Calculated properties

Pt2Ag3 intermetallic (space group I4/mmm, No. 139) / SevenNet-0 (machine-learned potential) / lowest optical phonon frequency at Γ (imaginary shown as negative) 45.12 1/cm
Ta2Nb4CN5 (space group C2/m, No. 12) / DFT-PBEsol / lowest optical phonon frequency at Γ (imaginary shown as negative) 137.1 1/cm
CrMo2CN2 (space group P-6m2, No. 187) / PET-OMat-S (machine-learned potential) / lowest optical phonon frequency at Γ (imaginary shown as negative) 137.5 1/cm
Rh8Sn intermetallic (space group I4/mmm, No. 139) / DFT-PBEsol / lowest optical phonon frequency at Γ (imaginary shown as negative) 122.6 1/cm
CsMgBi intermetallic (space group P4/nmm, No. 129) / DFT-r2SCAN / lowest optical phonon frequency at Γ (imaginary shown as negative) 46.82 1/cm
Sr2Ca4La intermetallic (space group P3m1, No. 156) / DFT-PBEsol / lowest optical phonon frequency at Γ (imaginary shown as negative) 21.27 1/cm
Zr5AgIn4 intermetallic (space group P4/mmm, No. 123) / DFT-PBEsol / lowest optical phonon frequency at Γ (imaginary shown as negative) 47.18 1/cm
Pd2Ag7 (space group P-31m) / PET-OMat-S (machine-learned potential) / lowest optical phonon frequency at Γ (imaginary shown as negative) 63.13 1/cm
In5As2Sb3 (space group Imm2) / MACE-MPA-0 (machine-learned potential) / lowest optical phonon frequency at Γ (imaginary shown as negative) 35.68 1/cm
Mg2InN (space group R-3m) / DFT-PBEsol / lowest optical phonon frequency at Γ (imaginary shown as negative) 46.09 1/cm
Co7Ga3 intermetallic (space group C2/m, No. 12) / DFT-r2SCAN (remark: doubtful) / lowest optical phonon frequency at Γ (imaginary shown as negative) 121.3 1/cm
Nb5Ir4Pd intermetallic (space group P4/mmm, No. 123) / DFT-PBEsol / lowest optical phonon frequency at Γ (imaginary shown as negative) 48.65 1/cm
ordered Ba0.5Ca0.5As (space group P-6m2, No. 187) / DFT-PBEsol / lowest optical phonon frequency at Γ (imaginary shown as negative) 98.51 1/cm
SrPd2Au4 intermetallic (space group I4/mmm, No. 139) / PET-OMat-S (machine-learned potential) / lowest optical phonon frequency at Γ (imaginary shown as negative) 44.84 1/cm
BaLa2Co intermetallic (space group P-3m1, No. 164) / DFT-PBEsol / lowest optical phonon frequency at Γ (imaginary shown as negative) 32.68 1/cm
V5Ni intermetallic (space group Cmmm, No. 65) / MACE-MPA-0 (machine-learned potential) / lowest optical phonon frequency at Γ (imaginary shown as negative) 119.1 1/cm
Co8Cu (space group I4/mmm) / DFT-PBEsol / lowest optical phonon frequency at Γ (imaginary shown as negative) 167.5 1/cm
Rb2TeCl2Br4 (space group I4/m) / PET-OMAD-S (machine-learned potential) / lowest optical phonon frequency at Γ (imaginary shown as negative) -28.08 1/cm
magnesium lead sulfide (MgPbS2) (space group R-3m, No. 166) / DFT-PBEsol / lowest optical phonon frequency at Γ (imaginary shown as negative) 84.54 1/cm
Sc3Zr (space group P4/mmm) / PET-OMat-S (machine-learned potential) / lowest optical phonon frequency at Γ (imaginary shown as negative) 101.0 1/cm
Y2Sc3 intermetallic (space group I4/mmm, No. 139) / DFT-PBEsol / lowest optical phonon frequency at Γ (imaginary shown as negative) 81.71 1/cm
Mg3WN3 (space group Cmcm) / DFT-PBEsol / lowest optical phonon frequency at Γ (imaginary shown as negative) 106.8 1/cm
hafnium titanium tantalum germanide (HfTiTa2Ge2) (space group I4mm, No. 107) / DFT-PBEsol / lowest optical phonon frequency at Γ (imaginary shown as negative) 95.52 1/cm
HfPdNi intermetallic (space group I4mm, No. 107) / PET-OMat-S (machine-learned potential) / lowest optical phonon frequency at Γ (imaginary shown as negative) 130.1 1/cm